DFT results

crystal	space group	case	functional	remark	result
D022 titanium trialuminide	I4/mmm	Mn-on-Al substitution (Mn(Al)) (site 1 of 2), 1 out of 27	PET-OMat-S (machine-learned potential)	-	ΔE_sub 1.04 eV
tetragonal Ti4MoAl3	P4/mmm	neutral Ti monovacancy (V(Ti)), 32-site supercell, all Δμ = 0 relative to the elemental phases	SOGGA	doubtful: it includes the strain energy of another functional's geometry	ΔEf 2.01 eV
triclinic HfNiZn11	P-1	neutral Zn monovacancy (V(Zn)) (next to 1 Hf, 1 Ni and 12 Zn), 26-site supercell, all Δμ = 0 relative to the elemental phases	DFT (PBEsol)	-	ΔEf 1.23 eV
monoclinic YLuTa2O8	C2	-	HSE06@PBE	-	calculated largest energy gap near the Fermi level 6.009 eV; calculated E_LUMO − E_HOMO 6.009 eV
tetragonal Ti2NbPd	P4/mmm	(110) face, film 9.0 angstroms in thickness	SOGGA	doubtful: it includes the strain energy of another functional's geometry	E_surf 2.29 J m-2
orthorhombic Ba2SrPd	Immm	(010) face, film 9.1 angstroms in thickness	rev-vdW-DF2	-	work function φ 2.32 eV
CrPtPd6	P4/mmm	neutral Pt-on-Pd antisite (site 1 of 2), 32-atom cell	r2SCAN+rVV10	doubtful	net spin magnetisation per cell 7.496 μ_B
Fe4Ir	I4/m	(110) surface, 4.6 Å film	DFT (PBEsol)	-	net magnetic moment μ 2.37 μ_B/atom